Calculated properties

| Crystal | Space group | System | Functional | Remark | Result |
|---|---|---|---|---|---|
| baddeleyite-type hafnia | - | Li interstitial defect complexed with a Si dopant on a Hf site (Liᵢ–Si_Hf), charge -1 | r2SCAN meta-GGA | such values missed their lab check | initial-state O 1s binding-energy shift from the perfect crystal (one atom 3.1 Å from the defect's centre) -0.23 eV; initial-state O 1s binding-energy shift from the perfect crystal (one atom 3.9 Å from the defect's centre) -0.23 eV; initial-state O 1s binding-energy shift from the perfect crystal (one atom 4.0 Å from the defect's centre) -0.53 eV |
| bare anatase TiO₂ (001) slab | - | etch step COF2(g) → COF (on 1 O and 1 Ti) + F (on 1 Ti) (COF2 breaking its C-F bond), 1.28 nm² cell | RPBE//r²SCAN+rVV10 | not checked against measurements; the surface is metastable, as it has a lower form | reaction energy (from the separated reactants to the product) -1.76 eV |
| gaseous Ti2(thd)2(OiPr)6 | - | from the crystal with space group P-1, 1 formula unit per primitive cell, hypothetical packing copied from the Hf analogue, an ordered model of a disordered crystal | rev-vdW-DF2 | - | dipole moment 0.00 D; lowest harmonic wavenumber 12 cm-1; mean Ti-O bond length 1.983 Å; mean bridged Ti-Ti distance 3.258 Å |
| the reaction Co(iPr-amd)2* → Co(iPr-amd)* + iPr-amd* on Si-terminated CoSi2(111) precovered with 6.1 H per nm² | - | 1.49 nm² cell, iPr-amd: N,N'-diisopropylacetamidinate | rev-vdW-DF2 | this method missed its lab check on clean surfaces' barriers; the barrier may be far too high, as the path may not begin at the reactant's lowest pose; a lower path may have been missed | activation barrier from the adsorbed reactant 0.63 eV |
| α-AlF₃(011̄2) at the pentacoordinated surface site | - | reaction Al(dmae)* + 2 F* → Al vacancy + AlF2(dmae)(g) (dmae = 2-dimethylaminoethoxide) at a top Al atom (originally bonded to 5 F), 1.92 nm² cell | HSE06-D3(BJ)//r²SCAN+rVV10 | not checked against measurements | desorption energy of the etch product 5.23 eV |
| α-cristobalite SiO2(101) with 4.9 single silanols per nm² | - | band of the rock of CH3 bonded to C (mixed with the C-C stretch of CH3 bonded to C; the 2nd highest in wavenumber of 3 such; 5 modes per cell) at the reacting site after the step O-H* + Mo(NtBu)2(NMe2)2 → O-Mo(NtBu)2(NMe2)* + HNMe2, 1.6 nm² cell | rev-vdW-DF2 | such values missed their lab check in r2SCAN+rVV10; the product may have lower forms | harmonic wavenumber (intensity-weighted mean) 923 cm-1 |
| Hf₀.₅Zr₀.₅O₂:Sn (Pca2₁, Sn on 6.25% of cation sites) | - | (111) film at -2% biaxial strain, one quasi-random Hf15Zr15Sn2O64 cell, uniform polarization reversal with oxygen crossing the cation planes, through Pbcm | r²SCAN+rVV10 | - | mean travel of the anions relative to the cations 0.664 Å; effective charge of an anion over its travel -2.04 e |
| otherwise H-terminated Si(110) | - | band of the bend of SiH bonded to three Si (mixed with the bend of SiH bonded to Ge and two Si; one mode per cell) beside the reacting site before the step SiH2Cl2(g) → SiHCl2* + H* (at two bonded surface atoms (bare Ge and bare Ge)), 1.3 nm² cell | rev-vdW-DF2 | not checked against measurements | infrared intensity (per cell, field normal to the surface) 0.0 km/mol |
| heavily Zn-doped γ-InSe (R3m), [Zn] = 1.1×10²¹ cm⁻³ (6.25% of In sites) | - | bulk layered crystal, periodic array of neutral dopants, site beside 3 Se and 1 In (in its layer's lower half, along z), at the undoped r2SCAN+rVV10 lattice, site symmetry 3m | r²SCAN on r²SCAN+rVV10 geometries | not checked against measurements; another form is close in energy, and other methods may prefer it | change from spin-orbit coupling in the Fermi level's depth in the band (undoped host with as many holes in rigid bands) 0.014 eV |
| near-interface S_C in SiO₂/4H-SiC (polar faces) | - | 1.2 Å into the 4H-SiC from interface 1, the Si face, (0001), of 4H-SiC against SiO2, at a site bonded to 4 Si | HSE06 hybrid DFT | one site in one model; a metastable level; this method missed its lab check | transition level above valence band of amorphous SiO2 (+1/0) 4.72 eV; transition level below conduction band of amorphous SiO2 (+1/0) 2.75 eV |
| gaseous Re(SiClF2)Cl4 | - | - | PW6B95-D3(BJ)//ωB97X-D3(BJ) | the singlet is spin-contaminated, so the true gap may be twice this; strong spin-orbit coupling is left out | energy of the singlet relative to the triplet 24.0 kJ/mol |
| bixbyite In2O3 | Ia-3 | N on O's site next to Ti on In's site, charge +3, spin 1/2, on the In site with 6 O at a mean 2.19 Å, about C1 symmetry, nucleus: In with 5 O at 2.12 to 2.17 Å and 1 N at 2.52 Å, 2.52 Å from the atom with the most spin | DD-PBE0 on HSE06 geometries | - | quadrupole coupling eQVzz/h of ¹¹⁵In 189 MHz; net spin on the atom (in its Voronoi cell) 0.011 electrons |
| the reaction N2O* → N2* + O* on Mo(110) precovered with 10.7 O per nm² | - | 1.12 nm² cell | harmonic transition-state theory on RPBE//rev-vdW-DF2 | the layer has a lower arrangement that the search missed; the layer rearranges into a higher form than its reference, and a lower one may exist | log10 of the backward rate constant in s⁻¹ (300 °C, per site at unit coverages) -19.2; log10 of the reaction probability per collision from the gas (300 °C, if the layer doesn't block it) -0.7 |
| gallium phosphide | - | S dopant on a P site complexed with a N dopant on a P site (S_P–N_P), charge +1, Cs symmetry | HSE06 at r²SCAN's lattice | - | mean distance from N to 4 Ga neighbours (for the defect's N, 64-site cell, one k-point) 2.060 Å |
| elementary step SiH₃N(CH₃)₂* → N(CH₃)₂* + SiH₃* on NiSi(111) (Ni/Si termination) precovered with 6.9 Cl per nm² | - | 1.16 nm² cell | harmonic transition-state theory on r²SCAN+rVV10//rev-vdW-DF2 | the same calculation in rev-vdW-DF2 missed its lab check on clean surfaces' barriers; the layer rearranges into a higher form than its reference, and a lower one may exist; only an estimate, as no saddle converged; may be too fast, as any rise to the separated fragments isn't counted | log10 of the forward rate constant in s⁻¹ (200 °C) -3.7; log10 of the forward rate constant in s⁻¹ (300 °C) -1.1; log10 of the forward rate constant in s⁻¹ (400 °C) 0.7; log10 of the reaction probability per collision from the gas (300 °C, if the layer doesn't block it) -12.1 |
| m-zirconium dioxide | - | Ta dopant on a Zr site complexed with a Ga dopant on a Zr site (Ta_Zr–Ga_Zr), charge +1, spin 1/2, about C1 symmetry, nucleus: Zr with 7 O at 2.04 to 2.30 Å, 2.3 Å from the atom with the most spin | DD-PBE0 on HSE06 geometries | a lower, rearranged state exists; the isotropic part is numerically unsure by about 3 MHz; the isotropic part lacks core polarization | isotropic ⁹¹Zr hyperfine coupling a 9.02 MHz |
| gaseous Co(MeCp)(CO)2 | - | name: dicarbonyl(methylcyclopentadienyl)cobalt | G0W0@ωB97X-D3(BJ)//ωB97X-D3(BJ) | not checked against measurements | binding energy of occupied level 13 (counted from the highest, with levels of like energy grouped) 15.3 eV; binding energy of occupied level 14 (counted from the highest, with levels of like energy grouped) 15.8 eV; binding energy of occupied level 15 (counted from the highest, with levels of like energy grouped) 17.1 eV; binding energy of occupied level 16 (counted from the highest, with levels of like energy grouped) 18.0 eV; binding energy of occupied level 17 (counted from the highest, with levels of like energy grouped) 18.4 eV; binding energy of occupied level 18 (counted from the highest, with levels of like energy grouped) 18.4 eV |
| surface decomposition of CH₃CH₂CH₃* to CH₃CH₂CH₂* + H* on the Al termination of Ni₂Al₃(101̄1) | - | - | harmonic transition-state theory on optB88-vdW//rev-vdW-DF2 | the same calculation in rev-vdW-DF2 missed its lab check on barriers | log10 of the forward rate constant in s⁻¹ (200 °C) 1.1; log10 of the forward rate constant in s⁻¹ (300 °C) 2.9; log10 of the forward rate constant in s⁻¹ (400 °C) 4.2; log10 of the backward rate constant in s⁻¹ (300 °C, per site at unit coverages) -1.2; log10 of the reaction probability per collision from the gas (300 °C) -8.8 |
| AlCpCl2 adsorbed on Al-terminated NiAl(100) | - | - | rev-vdW-DF2 | this method missed its lab check; an adsorbate's ring lies on the surface, and has nearly left its metal; some starts fell apart, so it may be short-lived | adsorption energy (negative if bound) -3.23 eV; formation energy (against Al(s), CH4(g), HCl(g) and H2(g)) 0.42 eV |
| amorphous In-Ga-Zn oxide (In:Ga:Zn = 1:4:1) | - | O atom (bonded to 1 In, 2 Ga and 1 Zn; 3.22 Å from the defect) at interstitial H (charge +1; as a hydroxyl; nearest metals Ga at 2.4 Å, In at 2.7 Å, Ga at 3.0 Å, Zn at 3.1 Å and Ga at 3.4 Å) | LAK on r²SCAN geometries | such values missed their lab check; a learned potential made the glass | quadrupole coupling C_Q of ¹⁷O -1.51 MHz |
| amorphous 5:1:6 indium-gallium-zinc oxide | - | In atom (bonded to 5 O at 2.05 to 2.29 Å), defect-free, quenched sample 6 | r²SCAN with semicore states | such values missed their lab check, which had only other elements; a learned potential made the glass; the sign means little, as η is near 1 | quadrupole coupling C_Q of ¹¹⁵In 304 MHz |
| aqueous-phase oxidation of SiH-Si at its Si-Si bond (corner site, H-passivated Si10 cluster, (111) model) by H₂O₂ with HF | - | 3 further explicit waters, etchant at 1 mol/L, its parts already together, one-step oxidation | ωB97M-V/C-PCM//B3LYP-D4 | this method missed its lab check | Gibbs energy barrier at 25 °C (largest rise from the reactants or any minimum reached first) 146.5 kJ/mol; log10 of the Eyring rate per bond in s⁻¹ (25 °C, 1 mol/L of preassociated etchant) -12.9 |
| SiH₃ on Si-terminated tetragonal WSi₂(112) with 7.2 preadsorbed Si atoms/nm² | - | 1.24 nm² cell | RPBE//rev-vdW-DF2 | the same calculation in rev-vdW-DF2 missed its lab check on clean surfaces; the surface itself rearranges | formation energy (against SiH4(g) and H2(g)) -0.33 eV |
| hexagonal Al₃Ir | P6₃/mmc | free-standing [0001] NW (diameter 0.45 nm), 8 atoms per repeat, as Al6Ir2 | RPBE on rescaled r²SCAN geometries | partly reconstructed from the ideal cut; run without spin, though it may be magnetic | density of states at the Fermi level 0.895 states/(eV atom) |